DFT results

| Formula | System | Theory | Remark | ΔH<sub>diss</sub>(298 K) of the bond [kJ mol⁻¹] |
|---|---|---|---|---|
| the gas-phase reaction HfF2 → HfF + F | - | r2SCAN-D4//PBE0-D3(BJ) | not checked against measurements; spin-orbit coupling is treated only roughly; the program warned about an electronic state | 665.7 |
| the gas-phase reaction W(C2Me2)(CO)5 → W(CO)5 + butyne | C2Me2: 2-butyne, butyne: 2-butyne | r2SCAN-D4//PBE0-D3(BJ) | this method missed its lab check | 129.4 |